Simulation summary

The reaction PCl3 → PCl2* + Cl* on Si(100)-(2×1), with one H on each dimer atom (1.18 nm² cell, gas at 10 Pa) was studied in transition-state theory on r²SCAN+rVV10 (remark: this method missed its lab check on sticking probabilities; with estimated vibrations), where its lg(A/s⁻¹) for the forward reaction of the adsorbed reactant, T = 250 °C equals 11.7 and its log10 of the rate constant from the adsorbed state in s⁻¹ at 250 °C equals -2.5.

near-interface Mg_Ga plus H in an a-HfO2/a-InGa3Zn2O8 stack (2.9 Å into the amorphous InGa3Zn2O8 from interface 1) was studied in HSE (remark: one site in one model; shallow levels aren't counted), where its equilibrium trap charge state with EF at Ev of a-InGa3Zn2O8 equals 2 e and its equilibrium charge state at EF = EC in a-InGa3Zn2O8 equals 0.00 e.

Within r²SCAN+rVV10//rev-vdW-DF2, the ligand detachment step from Zn(C2H5)(hfac)* to Zn(C2H5)* + hfac* at the Cu(111) surface (hfac: hexafluoroacetylacetonate) (remark: this method puts whole depositions too far uphill) is found to have a reaction energy with each species adsorbed separately of 0.20 eV.

A Si atom (bonded to 2 O at 1.54 to 1.58 Å and 1 N at 1.64 Å; 2.3 Å from the defect's centre; 1.7 Å into the amorphous SiO2 from the interface at the Si face (0001) of 4H-SiC) at an O vacancy (charge +2; 0.9 Å into the amorphous SiO2 from the interface at the Si face (0001) of 4H-SiC) in a stack of nitrogen-containing SiO2 on the ±(0001) surfaces of 4H-SiC was studied in HSE (remark: one small model of the interface), where its IAO atomic charge of silicon in the electronic ground state equals 1.75 e.

MoO2Br2 adsorbed on amorphous TiO2 with 4.1 OH per 100 Å² of surface (1.46 nm² cell) was studied in rev-vdW-DF2//r²SCAN+rVV10 (remark: not checked against measurements; one patch of a glass that a learned potential made), where its energy change on adsorption of the intact molecule (negative if bound) equals -1.00 eV.

Within r²SCAN, a free-standing 0.62 nm thick (111) film of NiSi2 in Fm-3m (6 atomic layers, both faces Si-terminated and cut 0.78 Å above the next Ni layer, with 8 O atoms/nm² adsorbed in an ordered layer on the top face, 300 K, current along [10-1]) (remark: not checked against measurements; for the clean film: a slightly lower magnetic state may exist) is found to have a ballistic conductance ratio G/G_clean (same crystallographic direction) of 0.660.

Within ωB97M-V//ωB97X-D3(BJ), the gas-phase dissociative electron attachment e⁻ + MoCl5(NHMe) → MoCl5 + NHMe⁻ (remark: not checked against measurements; far from the other functionals) is found to have a thermodynamic threshold (T = 0 K) of 0.82 eV.

Within PBE0-D3(BJ)//ωB97X-D3(BJ), the reaction SiH3(OH)(g) + e⁻ → SiH3⁺(g) + OH(g) + 2e⁻ (remark: not checked against measurements) is found to have a thermodynamic threshold (T = 0 K) of 13.23 eV.

Within r²SCAN+rVV10, AsH3 adsorbed on Si-CH3-terminated a-SiO2 (4.1 Si-CH3 nm⁻²) (coverage 0.69 per nm², intact) (remark: not checked against measurements; one small patch, and a learned potential made the glass) is found to have an adsorption energy E_ads (negative = exothermic) of -0.30 eV.

The reaction H2O(g) → OH* + H* (dissociative adsorption; OH goes to the Al rest atom and H to the Al adatom) at an adatom and the nearest rest atom (bare Al and bare Al) on clean (0001) surface of AlN with aluminum adatoms in a 2×2 pattern (1.00 nm² cell) was studied in r²SCAN+rVV10, where its final length of the O-Al bond formed in the reaction equals 1.72 Å and its final length of the H-Al bond formed in the reaction equals 1.76 Å.

AlHMe2 adsorbed on amorphous Al2O3 with 7.2 OH per nm² (coverage 0.90 per nm², intact) was studied in r²SCAN+rVV10 (remark: not checked against measurements; one small patch, and a learned potential made the glass; counts from the monomer, though the vapour can be largely dimers; the surface is metastable, as it has a lower form; a bond of the surface opens), where its adsorption energy E_ads (negative = exothermic) equals -2.14 eV.

the gas-phase dissociative electron attachment e⁻ + InMePh → InMe + Ph⁻ was studied in ωB97M-V//ωB97X-D3(BJ) (remark: not checked against measurements), where its thermodynamic threshold (T = 0 K) equals 0.43 eV.

Within scalar-relativistic r²SCAN, a single gas-phase pair of neutral Li and Zn atoms (lowest electronic state found, spin-unrestricted) is found to have a ⟨S^2⟩ at 0.7 Å separation of 0.76, a ⟨S^2⟩ at 0.8 Å separation of 0.76, a ⟨S^2⟩ at 0.9 Å separation of 0.76, a ⟨S^2⟩ at 1 Å separation of 0.76, a ⟨S^2⟩ at 1.1 Å separation of 0.76 and a ⟨S^2⟩ at 1.2 Å separation of 0.76.

the gas-phase dissociative ionization e⁻ + GeCl2(NMe3) → GeCl2 + NMe3⁺ + 2 e⁻ was studied in ωB97M-V//ωB97X-D3(BJ) (remark: not checked against measurements), where its thermodynamic threshold (T = 0 K) equals 8.87 eV.

Within ωB97M-V/SMD//B3LYP-D4, the first intermediate in the aqueous cleavage of the Si-Si bond of Si(SiH3)(OH)2-SiH3 (a cluster model of silicon) by water (helped by F⁻) (3 further explicit waters, etchant at 1 mol/L, associative path; at this point: adduct) is found to have a Wiberg bond index of the Si–Si bond to the leaving group of 0.88, an IAO-derived charge of the silicon center of 1.18 e and a partial charge on the leaving silicon from intrinsic atomic orbital analysis of 0.27 e.

Within optB88-vdW//rev-vdW-DF2, adsorbed CH3CHCH2 on Si-terminated Mo3Si(110) (remark: the same calculation in rev-vdW-DF2 missed its lab check on binding energies) is found to have a G_ads (harmonic), 10 Pa, 200 °C of 0.59 eV, a G_ads (harmonic), 10 Pa, 300 °C of 0.86 eV and a G_ads (harmonic), 10 Pa, 400 °C of 1.12 eV.